| crystal | case | functional | remark | result |
|---|---|---|---|---|
| fluorinated α-Al₂O₃(0001) with 15.3 F/nm² | reaction AlCl3* → Al vacancy + AlCl3(g) at a top Al atom (originally bonded to 3 O and 3 F), 1.37 nm² surface cell | HSE06-D3(BJ)//r2SCAN+rVV10 | not checked against measurements; a state may be metastable | desorption energy of the volatile etch product 1.80 eV |
| intermediate complex in the ligand exchange ScBr₃ + AlH₃ → ScHBr₂ + AlH₂Br in the gas phase | on the singlet surface, new bonds made with the old ones still present | PBE0-D3(BJ)//ωB97X-D3(BJ) | not checked against measurements | H_rel (298 K, separated reactants as zero) -149.3 kJ/mol |